Calculated properties

| crystal | symmetry | system | method | result |
|---|---|---|---|---|
| L12 GaFe3 | Pm-3m | substitutional tungsten impurity at the gallium site, 1/8 substitution | r2SCAN meta-GGA | substitutional energy 2.4 eV |
| Ca5Si2Bi | Fmmm | neutral bismuth antisite on the calcium site (9-fold site), 32-atom cell, μ_i = μ_i(pure element) | PET-OMat-S (machine-learned potential) | energy of formation 1.0 eV |
| HgTeCl | P-1 | free-standing 2D crystal, 2L | HSE06+D3 | ionization potential 5.8 eV |
| Ti3CN2 | P4/nmm | (001) surface, 12.7 Å film | PBEsol+DMFT | theoretical electronic band gap 0.0 eV |